Calculated properties

crystal & symmetry & system & theory & remark & incompressibility [GPa] \\
\hline
WMo₃VC₅ (tungsten molybdenum vanadium carbide) & No. 38 & - & PET-OMat-S (machine-learned potential) & - & 343 \\
intermetallic Nb₂RuAg₃ & No. 194 & - & DFT (r2SCAN) & - & 163 \\
AgMn₂GaTe₄ (silver manganese gallium telluride) & No. 121 & - & MACE-MPA-0 (machine-learned potential) & not the ground state & 38 \\
Nb2Ni & P4/nmm & - & DFT-PBEsol & - & 197 \\
SrPtGa & P213 & - & MACE-MPA-0 (machine-learned potential) & - & 54 \\
intermetallic V₅ReRu₄ & No. 123 & - & DFT-PBEsol & - & 280 \\
intermetallic Zr₆RuGa₂ & No. 189 & - & SevenNet-l3i5 (machine-learned potential) & - & 101 \\
SnMg₂SiN₄ & No. 40 & - & PET-OMat-S (machine-learned potential) & - & 136 \\
Cu₃BrI₂ & No. 44 & - & DFT (r2SCAN) & - & 45 \\
MgHgSn₂P₄ (magnesium mercury tin phosphide) & No. 82 & - & DFT (r2SCAN) & - & 65 \\
Ca₂Cs₂PAs & No. 99 & using the Cs₂Sr₂PAs cell parameters & MACE-MPA-0 (machine-learned potential) & - & 11 \\
NaLiNb₂Se₄ (sodium lithium niobium selenide) & No. 164 & - & DFT-PBEsol & - & 71 \\